When an O atom (bonded to 2 In and 2 Zn; 2.67 Å from the defect) at interstitial H (charge +1; as a hydroxyl; nearest metals Ga at 2.4 Å, Zn at 2.5 Å, Zn at 2.7 Å, Zn at 2.8 Å and Ga at 3.0 Å) in amorphous InGaZnO4 is calculated with r2SCAN meta-GGA (remark: not checked against measurements; a learned potential made the glass; without the cell's charged background, about 0.2 eV higher per unit of positive charge; with the core hole its sign may differ), the initial-state O 1s core-level binding energy shift relative to the O average in the defect-free film is -0.13 eV and the change in the atom's initial-state O 1s binding energy on introducing the defect is 0.11 eV.
We ran r2SCAN meta-GGA on an O atom (bonded to 2 In and 2 Zn; 3.15 Å from the defect) at interstitial H (charge -1; as a hydroxyl; nearest metals Zn at 2.1 Å, In at 2.4 Å, Zn at 2.5 Å, Zn at 2.6 Å and Zn at 2.9 Å) in amorphous In-Ga-Zn oxide (In:Ga:Zn = 5:1:6) (remark: not checked against measurements; a learned potential made the glass; the structure isn't a minimum in HSE06; it may ionize in a larger cell; metals trap two of the electrons, and in HSE06 such forms are almost never as stable as charge +1; includes a lasting rearrangement of the glass; without the cell's charged background, about 0.2 eV higher per unit of positive charge; with the core hole its sign may differ) and found that its initial-state O 1s core-level binding energy shift relative to the O average in the defect-free film is -0.06 eV and its change in the atom's initial-state O 1s binding energy on introducing the defect is -0.07 eV.
When an O atom (bonded to 1 In and 3 Zn; 2.06 Å from the defect) at an O vacancy (charge +2; the missing O was bonded to 2 In and 2 Zn; nearest metals Zn at 1.7 Å, In at 2.6 Å, Ga at 3.0 Å, Zn at 3.1 Å and Zn at 3.2 Å) in amorphous In-Ga-Zn oxide (In:Ga:Zn = 1:1:2) is calculated with r2SCAN meta-GGA (remark: not checked against measurements; a learned potential made the glass; includes a lasting rearrangement of the glass; without the cell's charged background, about 0.2 eV higher per unit of positive charge; with the core hole its sign may differ), the initial-state O 1s core-level binding energy shift relative to the O average in the defect-free film is 0.26 eV and the change in the atom's initial-state O 1s binding energy on introducing the defect is 0.51 eV.